Compound; Symmetry; Case; Functional; Result; expt.
Sc4Ir11B5; No. 83; -; DFT-PBE; volume 13.6 Å³ per atom; -
Mn2O3; No. 15; double counting: following, kelvin: 600; PBEsol+DMFT at 600 K; magnetic ions' share of the states at the poorer edge of the gap by DMFT, taken as 0 if there is no gap or a wide band sets it 67 %; -
Cu2TcOCl4; No. 83; -; r2SCAN+rVV10; net moment 0.06 μB per atom; -
CoF4; No. 2; -; r2SCAN+U; volume 11.6 Å³ per atom; -
KCuTe; P63/mmc; -; DFT-PBE; "density 4.30 g/cm³; energy above competing phases -22 meV/atom; cohesive energy 2.87 eV/atom"; -
CuThNTe; P4/nmm; -; r2SCAN+D4; "density 9.06 g/cm³; energy above competing phases 11 meV/atom"; -
Ti3GaB2; No. 47; -; DFT-r2SCAN; "largest atomic moment 0.58 μB; magnetisation 0.05 T; size of the spin polarisation at Fermi level 10 %; lead of parallel spins over the best other order 0.0 meV per magnetic atom"; -
SiHS; No. 148; -; DFT-r2SCAN; "density 1.33 g/cm³; cohesive energy 3.67 eV/atom"; -
V3CoB2; No. 38; -; DFT-PBE; "largest atomic moment 1.07 μB; magnetisation 0.09 T; size of the spin polarisation at Fermi level 31 %"; -
Na2LiAlF6; P21/c; -; DFT-HSE06; calculated band gap 9.93 eV; -
MgIn2Se4; No. 82; -; an optimally tuned hybrid with spin-orbit coupling; calculated band gap 2.68 eV; -
MnGeAs2; No. 122; -; DFT-r2SCAN; "largest altermagnetic splitting 0.31 eV; mean altermagnetic splitting 0.040 eV; lead of the best altermagnetic order over the best other 21.0 meV per magnetic atom"; -
Ne; No. 225; -; r2SCAN+rVV10; net moment 0.00 μB per atom; -
MnFeF6; P2/c; -; r2SCAN+U; "largest atomic moment 4.03 μB; magnetisation 0.00 T; lead of parallel spins over the best other order -63.6 meV per magnetic atom"; -
La2Al3Br15; R32; -; a learned potential, on a structure that the potential relaxed and DFT didn't; "volume by a learned potential, on a structure that it relaxed and DFT didn't 52.73 Å³ per atom; formation energy by a learned potential, on a structure that it relaxed and DFT didn't -1.670 eV per atom; energy above rivals by a learned potential, on a structure that it relaxed and DFT didn't 36 meV per atom"; -
FeAlO3; No. 161; -; DFT-r2SCAN; net moment 0.00 μB per atom; FeAlO3 (orthorhombic, Pna21): saturation moment per atom 0.08 μB (powder, approximate, spontaneous magnetization per Fe)